When AgBr6ThTl (No. 163) is calculated with r2SCAN+rVV10, the volume per atom is 35.9 Å3/atom.
We ran DFT-r2SCAN on SrP2O6 (P21/c) and found that its G is 30.9 GPa, its tensile modulus is 76.7 GPa, its lateral contraction ratio ν is 0.24, its mass density is 3.26 g cm⁻³, its hydrostatic bulk modulus is 49.0 GPa and its universal anisotropy factor AU is 0.10. Experimentally, SrP2O6 (amorphous) has a density of 3.2 g/cm³.
When CuNb3O8 (No. 14) is calculated with DFT-r2SCAN, the compression modulus is 141 GPa.
When Al2BaGaZn (No. 107) is calculated with DFT-r2SCAN (remark: metallic, and in good metals electrons carry most of the heat), the K/G is 1.41, the longitudinal sound velocity vL is 4.75 km/s, the transverse elastic wave velocity vt is 2.87 km/s, the mean sound speed is 3.17 km/s, the Debye temp. is 336 K and the κph,min is 0.74 W/mK.
We ran DFT-r2SCAN on TeSe3O9 (Cc) and found that its Se–O nearest-neighbor distance is 1.61 Å and its Te–O nearest-neighbor distance is 1.80 Å.
We ran r2SCAN+rVV10 on Ag4As3Ba2Bi (No. 115) and found that its density of states at the Fermi level with spin-orbit coupling is 0.29 per eV per atom.
We ran r2SCAN+rVV10 on CdI8Mg3 (No. 166) and found that its volume per atom is 34.9 Å3/atom.
We ran DFT-HSE06 on CsCeSn2Br8 (P-1) and found that its largest absolute integrated magnetization in any Ce atomic sphere is 0.99 μB.
We ran r2SCAN+U on F6K2Ni (No. 225) and found that its ∂Eg/∂p is -17.5 meV/GPa, its computed slope of Eg versus the natural logarithm of volume is 0.44 eV, its computed direct band gap deformation potential ∂Eg,dir/∂ln V is 0.40 eV and its hydrostatic bulk modulus is 25.3 GPa.
When NbPt2Sn2Y (No. 31) is calculated with DFT-r2SCAN, the r2SCAN band gap without spin-orbit coupling is 0.68 eV.
When C2Nd2Re (No. 62) is calculated with DFT-r2SCAN, the electric field gradient Vzz at Re is -40.9 ×10²¹ V/m², the asymmetry parameter of the electric field gradient at Re is 0.95, the absolute value of eQV_zz/h at the rhenium nucleus is 1918 MHz and the highest zero-field quadrupole resonance frequency of the Re nuclei is 511 MHz.
When Cu2Ir7LaY2 (No. 166) is calculated with DFT-r2SCAN, the real permittivity ε′ at 633 nm is -13 and the imaginary part of the dielectric function at 633 nm is 27.
We ran DFT-r2SCAN on CaN2Ti (No. 129) and found that its CBM effective mass is 0.35 m0.
We ran r2SCAN+rVV10 on Re2S3Se (No. 2) and found that its volume per atom is 19.1 Å3/atom.
We ran DFT-r2SCAN on CaC2-type C2Lu (No. 139) and found that its volume per atom is 12.7 Å3/atom.
When antimony-121 Mössbauer spectra of FeLu6Sb2 (No. 189) is calculated with DFT-r2SCAN, the isomer shift at Sb nuclei (InSb standard) is 1.85 mm/s, the Sb quadrupole coupling constant is 0.90 mm/s, the electric field gradient Vzz at Sb is -2.05 ×10²¹ V/m² and the asymmetry parameter of the electric field gradient at Sb is 0.00.
We ran r2SCAN+U+rVV10 on Al2CrCl8 (Pca21) and found that its hole effective mass along [100] is 16 m0 and its b-axis hole effective mass is 22 m0.
We ran r2SCAN+U+rVV10 on Br5CoCu2 (No. 8) and found that its Cu 3d electron count per atom (filled states) is 9.6, its centroid of the occupied Cu 3d PDOS (EF = 0) is -1.79 eV, its Co 3d electron count per atom (filled states) is 7.3, its centroid of the occupied Co 3d PDOS (EF = 0) is -4.25 eV, its Br 4p electron count per atom (filled states) is 5.5 and its centroid of the occupied Br 4p PDOS (EF = 0) is -2.99 eV.
We ran r2SCAN+rVV10 shifted to the HSE06 gap on C18H24K2O8S2 (No. 2) and found that its 589 nm refractive index for polarization 58° off the c-axis is 1.57, its n(589 nm) at 33° from the a axis is 1.75 and its 589 nm refractive index for polarization 32° off the c-axis is 1.80.
We ran DFT-r2SCAN on FeMn2Sn (No. 44) and found that its partial DOS of Mn 3d states at EF per eV and Mn atom is 0.42, its partial DOS of Fe 3d states at EF per eV and Fe atom is 0.62, its partial DOS of Sn 5s states at EF per eV and Sn atom is 0.015 and its partial DOS of Sn 5p states at EF per eV and Sn atom is 0.28.
When CaGa4Pt2Y (No. 38) is calculated with DFT-r2SCAN, the Ga 4p electron count per atom (filled states) is 2.3 and the centroid of the occupied Ga 4p PDOS (EF = 0) is -3.07 eV.
When CaCuYZn (No. 99) is calculated with DFT-r2SCAN, the average net Bader charge per Ca atom is 1.29 e, the average net Bader charge per Y atom is 1.48 e, the average net Bader charge per Cu atom is -1.47 e and the average net Bader charge per Zn atom is -1.30 e.
When Ba3Bi2O9Ru (No. 2) is calculated with DFT-r2SCAN, the CBM effective mass is 0.82 m0.
When CeNaP2S6 (No. 2) is calculated with DFT-r2SCAN, the average net Bader charge per Na atom is 0.89 e, the average net Bader charge per Ce atom is 1.94 e, the average net Bader charge per P atom is 1.36 e and the average net Bader charge per S atom is -0.92 e.
We ran DFT-r2SCAN on Ca2Ge4Pd3Pt (No. 115) (remark: metallic, and in good metals electrons carry most of the heat) and found that its K/G is 4.18, its longitudinal sound velocity vL is 4.15 km/s, its transverse elastic wave velocity vt is 1.77 km/s, its mean sound speed is 2.00 km/s, its Debye temp. is 224 K and its κph,min is 0.60 W/mK.
When Ca3SiN3F (C2/c) is calculated with DFT-r2SCAN, the electron mass in a direction 4° away from the perpendicular to the b–c plane is 0.44 m0, the me* at 4° from c is 0.58 m0 and the electron effective mass along b is 0.60 m0.
When C9H12N2O4 (No. 9) is calculated with r2SCAN+rVV10, the average net Bader charge per C atom is 0.59 e, the average net Bader charge per H atom is 0.21 e, the average net Bader charge per O atom is -1.26 e and the average net Bader charge per N atom is -1.36 e.
We ran DFT-r2SCAN on O5Sb2Sr2 (No. 62) and found that its compression modulus is 49 GPa.
When Gd2NiO4 (No. 139) is calculated with r2SCAN+U, the hole effective mass mh* in the (001) plane is 0.65 m0.
When Pt2B (P21/c) is calculated with DFT-r2SCAN, the reflectance at 450 nm is 47 %, the reflectance at 550 nm is 56 %, the reflectance at 633 nm is 60 % and the reflectance at 650 nm is 60 %.
When AgBa4O12Zr3 (No. 229) is calculated with DFT-r2SCAN, the DOS at EF is 0.17 per eV per atom.
We ran DFT-r2SCAN on Hf3In3Ir2 (No. 189) and found that its interband ε2 at 0.5 eV is 34, its interband ε2 at 0.75 eV is 41, its interband ε2 at 1 eV is 52, its interband ε2 at 1.25 eV is 44, its interband ε2 at 1.5 eV is 29 and its interband ε2 at 2 eV is 26.